| Formula | Space group | Theory | Shear modulus [GPa] | Young's modulus [GPa] |
|---|---|---|---|---|
| Nd3InC (neodymium indium carbide) | Pm-3m | DFT-r2SCAN | 50 | 119 |
| Cu2Ag3 | P4/nmm | DFT-r2SCAN | 32 | 88 |
| Ta2NiB2 (tantalum nickel boride) | Immm | DFT-r2SCAN | 203 | 493 |
| CoZnGa intermetallic | P4/nmm | DFT-r2SCAN | 48 | 130 |
| SrIrGe3 | I4mm | DFT-r2SCAN | 46 | 119 |
| Sr3Si2As4 | C2/c | r²SCAN+rVV10 | 33 | 81 |
| AgNb3O8 | Ibam | DFT-r2SCAN | 53 | 145 |
| BaZr2O5 (barium zirconium oxide) | C2/m | DFT-r2SCAN | 54 | 141 |
| MgIn2Bi intermetallic | P4/mmm | r²SCAN+rVV10 | 6 | 17 |
| Ti4Ni2As3 (titanium nickel arsenide) | Amm2 | r²SCAN+rVV10 | 85 | 219 |
| Sb4Te2S | R-3m | r²SCAN+rVV10 | 20 | 49 |
| LuInO3 | R-3 | DFT-r2SCAN | 69 | 182 |